Compound	Space group	System	Method	Remark	Result
3C-SiC	F-43m	Al replacing Si adjacent to Al replacing Si, energetically preferred configuration in each charge state	HSE06	not checked against measurements	lowest diagonal component of the elastic dipole tensor in its principal axes, for charge state -1 and a Fermi level at the valence band edge (positive if it swells the crystal) 4.1 eV; middle eigenvalue of the elastic dipole tensor, charge state -1, EF at the valence band maximum (positive for lattice expansion) 14.1 eV; largest principal elastic dipole component, q = -1, Fermi level referenced to and set at the VBM (positive sign for lattice dilation) 14.3 eV
wurtzite AlN	P63mc	Ca on Al's site next to Sc on Al's site, charge +1, spin 1, about Cs symmetry, nucleus: N with 4 Al at 1.85 to 1.90 Å, 2.8 Å from the atom with the most spin, mean of 2 alike	PBEsol on HSE06 geometries	-	isotropic ¹⁴N hfcc 0.82 MHz; axial part b of the ¹⁴N hyperfine interaction (A∥ = a_iso + 2b) 1.68 MHz; ¹⁴N quadrupole coupling constant e²qQ/h 0.09 MHz; Voronoi spin population of the atom 0.065 electrons
polar Pca2₁ HfO2 containing Li on 6.25% of cation sites together with compensating O-site vacancies on 4.69% of O sites	-	fully relaxed, one Hf30Li2O61 special quasirandom structure (SQS), single-domain, x_1 along the long axis and x_3 along P, with P referenced to fluorite	r²SCAN+rVV10	not checked against measurements	stiffness tensor element c44 71 GPa; stiffness tensor element c55 62 GPa; stiffness tensor element c66 85 GPa
AuAl2	Fm-3m	dissolved Be, rich limits set by the pure elements or spontaneous vacancies, ignoring other compounds	optB86b-vdW on r²SCAN geometries	the same calculation in r2SCAN missed its lab check	Q (V_Al mechanism, equilibrium, Au-rich, from the most stable site) 2.21 eV; Q (V_Al mechanism, equilibrium, Al-rich, from the most stable site) 3.42 eV
*RuH(PF3)3 → *Ru(PF3)3 + *H on the Al/Ru-terminated RuAl(110) facet	-	-	harmonic transition-state theory on r²SCAN+rVV10//rev-vdW-DF2	the same calculation in rev-vdW-DF2 missed its lab check on barriers; the saddle has no imaginary mode on a rigid slab; the slab's lower magnetic state isn't used	log10(kf/s⁻¹) at 200 °C 13.0; log10(kf/s⁻¹) at 300 °C 13.0; log10(kf/s⁻¹) at 400 °C 12.9; 300 °C reverse rate constant per site at unit coverages, log10(k/s⁻¹) 10.1
bare C54-TiSi2(001)	-	O atom (bonded to Si and Ti of the surface) of reacted SO2 (split into 2 × O (on Si and Ti) and S (on Si and Ti)), coverage 0.64 per nm²	r²SCAN ΔSCF on r²SCAN+rVV10 geometries	not checked against measurements; the thin slab distorts; the surface is metastable, as it has a lower form; other products may be lower	ΔBE(O 1s) vs. O bonded to S in SO2(g) (adsorbate-free surface work function Φ added) -6.21 eV; O 1s BE shift, initial-state part (adsorbate-free surface WF added, reference: O bonded to S in gas-phase SO2) -2.17 eV; O 1s BE shift due to final-state effects, referenced to O bound to S in SO2 vapor (WF of the adsorbate-free surface added to the BE) -4.04 eV
the gas-phase protolysis Mo(OH)2Cl2 + H2O → Mo(OH)3Cl + HCl	-	-	ωB97M-V//ωB97X-D3(BJ)	this method missed its lab check on transition metals' reaction enthalpies	reaction enthalpy ΔHr (298 K) 24.2 kJ mol⁻¹; ΔrG(100 °C, 1 bar) 30.3 kJ mol⁻¹; ΔrG(200 °C, 1 bar) 31.6 kJ mol⁻¹; ΔrG(300 °C, 1 bar) 32.8 kJ mol⁻¹; ΔrG(400 °C, 1 bar) 33.8 kJ mol⁻¹
rhombohedral perovskite AlLaO3	-	Hf replacing Al adjacent to the H interstitial, charge +1, C1 symmetry, local vibrational mode: the highest of 4, an asymmetric La-H-La stretch	r2SCAN	may depend on the cell's size and k-points	H→D isotope shift of the defect's harmonic vibrational frequency -308.8 cm⁻¹; harmonic H/D frequency ratio with the defect's H replaced by D 1.379
reaction AlH(CH3)2* → AlH(CH3)* + CH3* on Al-terminated γ-TiAl(110) precovered with 4.4 N(CH3)2 per nm²	-	surface cell area 1.37 nm²	harmonic transition-state theory on optB88-vdW//rev-vdW-DF2	the same calculation in rev-vdW-DF2 missed its lab check on clean surfaces' barriers; the layer rearranges into a higher form than its reference, and a lower one may exist; an adsorbed state may be short-lived; only an estimate, as no saddle converged; further bonds break past the saddle	log10(kf/s⁻¹) at 200 °C 5.6; log10(kf/s⁻¹) at 300 °C 6.7; log10(kf/s⁻¹) at 400 °C 7.6
initially bare amorphous Al2O3, after replacing 2.7 O per nm² by 2 Br each	-	1.11 nm² cell	r²SCAN+rVV10	a rebuilt layer, which a real surface needn't reach; one patch of a glass that a learned potential made	E_vac(modified) − E_vac(unmodified), each relative to the potential deep in the slab 0.66 eV
intermediate of the gas-phase ligand exchange PtH(CH3)(cod) + SiH4 → PtH2(cod) + SiH3CH3	-	singlet, whose only reacting bonds are the old Pt-C and the new Pt-H; cod: 1,5-cyclooctadiene	ωB97M-V//ωB97X-D3(BJ)	not checked against measurements	298 K enthalpy referenced to the isolated reactants -19.6 kJ mol⁻¹
bare Ru(0001)	-	Cl atom (in Cl4W; bonded to W, and to Ru of the surface; one of 3 alike) of reacted WCl6 (split into Cl4W (on Ru) and 2 × Cl (on Ru)), coverage 0.99 per nm²	r²SCAN+rVV10	other products may be lower	Cl-W bond distance 2.39 Å; Cl–Ru bond length to the surface 2.42 Å; height h above the top non-H atom of the adsorbate-free slab 2.5 Å
zinc-blende SiGe	F-43m	Co on Si's site, an ordered alloy, charge -2, spin 3/2, about Td symmetry, nucleus: Ge with 4 Si at 2.39 to 2.41 Å, 6.05 Å from the atom with the most spin, mean of 12 alike	DD-PBE0 on HSE06 geometries	-	Voronoi spin population of the atom 0.014 electrons
clean Mo(110)	-	band of the antisymmetric deformation of CH3 bonded to Mo and Si (mixed with the umbrella of CH3 bonded to Mo and Si; the lower in wavenumber of 2 such; one mode per cell) at the reacting site before the step Cl* + SiMe3* → SiMe3Cl (earlier: SiMe3Cl dissociates at its bond to Cl), cell area 1.1 nm²	r²SCAN+rVV10	not checked against measurements	infrared intensity per cell for polarization perpendicular to the surface 0.0 km/mol
amorphous In-Ga-Zn oxide (In:Ga:Zn = 2:3:1)	-	O atom (of a hydroxyl; neighbours Ga at 1.97 Å (which has 5 O), Ga at 1.97 Å (5 O); H at 0.974 Å; 0.97 Å from the defect) at interstitial H (charge +1; as a hydroxyl; nearest metals Ga at 2.4 Å, Ga at 2.5 Å, Ga at 2.9 Å, Ga at 2.9 Å and In at 3.4 Å), 1 eV broadening, energy scale calibrated to ZnO's measured peak	LAK with a full core hole on r²SCAN geometries	such values missed their lab check; a learned potential made the glass	oxygen K-edge XAS onset (0.25 Mb cross-section threshold) 533.91 eV; O K-edge absorption centroid position in the 528–548 eV window 539.64 eV; photon energy of the 1st of 2 absorption maxima at the oxygen K edge 535.7 eV; E_peak (O K-edge XAS, 2nd of 2 peaks) 541.6 eV
WF6* + Zn* → WF5* + ZnF* on W(110)	-	-	harmonic transition-state theory on rev-vdW-DF2	this method missed its lab check on barriers; an adsorbed state has a lower form, perhaps behind a barrier; only an estimate, as no saddle converged; further bonds break past the saddle	lg(kf/s⁻¹) at 200 °C, site-normalised, unit coverages 10.7; lg(kf/s⁻¹) at 300 °C, site-normalised, unit coverages 10.9; lg(kf/s⁻¹) at 400 °C, site-normalised, unit coverages 11.0
reaction Cu(P(CH3)3)(Cp)* → Cu(P(CH3)3)* + (Cp)* on Al-terminated θ-CuAl2(001) precovered with 6.6 CH3 per nm²	-	surface cell area 1.83 nm²	harmonic transition-state theory on RPBE//rev-vdW-DF2	the saddle has no imaginary mode on a rigid slab; the surface itself rearranges; the layer rearranges into a higher form than its reference, and a lower one may exist; may be too fast, as any rise to the separated fragments isn't counted	log10 γ (reaction probability per gas-phase collision with the surface, no blocking by the layer, 300 °C) -30.6
ZnGaInO4	P2/m	Sn replacing Ga adjacent to a Zn monovacancy, cation-ordered structure, total magnetic moment 1 μB for q = 0 and 0 μB for q = -1	r2SCAN	one charge is never the lowest (negative U); from an extrapolated curve; such values missed their lab check	lattice relaxation energy in charge state 0, starting from the relaxed structure of charge state -1 0.37 eV; S (q = 0, from the q = -1 geometry) 7.2
near-interfacial nitrogen vacancy in the Al2SiO5/GaN(0001) system	-	GaN side of interface 2, the N-face (000-1) of GaN facing Al2SiO5, 0.8 Å in, 3 Ga and 1 Si neighbours	HSE06	one site in one model; one charge is only metastable; includes a wider rearrangement of the stack; this method missed its lab check	Fermi level above the amorphous Al2SiO5 VBM at which charge states +1 and -1 have equal formation energy 4.36 eV; trap depth below the conduction band of amorphous Al2SiO5, +1/-1 transition 1.36 eV; 0/-1 trap level above the GaN valence band edge 3.33 eV; CTL (0/-1) depth below the GaN CBM -0.12 eV; Fermi level above the amorphous Al2SiO5 VBM at which charge states 0 and -1 have equal formation energy 4.28 eV; trap depth below the conduction band of amorphous Al2SiO5, 0/-1 transition 1.43 eV
shorted Hf0.5Zr0.5O2-based FeCAP (Pca21 phase, (111) orientation) with Rh(111) electrodes	-	6 cation planes thick, ordered alloy, fcc Rh strained to fit the film, abrupt single-domain model, polarization counted from cubic fluorite, with 1 O added for each outermost cation at its top interface, at the bottom electrode	spin-polarized r²SCAN+rVV10 on geometries relaxed without spin	the same calculation in r2SCAN+rVV10 missed its lab check; includes any change in the interface's bonding	electron barrier change ΔΦn upon polarization switching (away from the electrode minus toward it) 0.01 eV
a-InZnO (In:Zn = 5:1)	-	In atom (neighbours O at 2.02, 2.14, 2.21, 2.22, 2.37 and 2.51 Å; nearest metal In at 3.25 Å; 4.41 Å from the defect) at an O vacancy with one H 2.5 Å away (charge 0; as H on metal; the missing O was bonded to 3 In and 1 Zn; the metals nearest to the vacant site are In at 2.0 Å, In at 2.4 Å, In at 2.5 Å, In at 2.5 Å and Zn at 3.7 Å)	LAK on r²SCAN geometries	a learned potential made the glass; it may ionize in a larger cell; this form is never the stable one in HSE06	s-channel spin population in the atom's projector augmented-wave sphere 0.002 electrons; α minus β p-electron population in the atom's PAW sphere 0.001 electrons; local d spin magnetization in the PAW sphere 0.001 electrons
F/Au(100) with 17.8 F atoms nm⁻² adsorbed on the originally clean surface	-	removal of one surface atom as AuF3(g), 1.34 nm² surface cell	r²SCAN+rVV10	not checked against measurements; a rebuilt layer, which a real surface needn't reach; an upper bound	E_removal (easiest site found, any ligands from the surface) 2.78 eV
wurtzite GaN	P63mc	Ge on Ga's site next to Li on Ga's site, charge +1, spin 1, about C1 symmetry, nucleus: N with 3 Ga at 1.94 to 1.95 Å and 1 Li at 2.33 Å, with the most spin	HSE06	-	principal component of A(¹⁴N) with the smallest absolute value -3.94 MHz; nitrogen-14 hyperfine interaction tensor eigenvalue with the middle absolute value -4.44 MHz; A(¹⁴N) principal value (largest in magnitude) 49.0 MHz; core spin-polarisation contribution to the ¹⁴N Fermi contact term -18.1 MHz
Al(N(CH3)2)2(Cp)* → Al(N(CH3)2)2* + (Cp)* on the Al/Rh-terminated RhAl(110) surface	-	-	RPBE//rev-vdW-DF2	an adsorbate's ring lies on the surface, and has nearly left its metal; an earlier saddle may be higher; the top lies below the separated reactants or products	activation energy (Ea) relative to the adsorbed reactant state -0.42 eV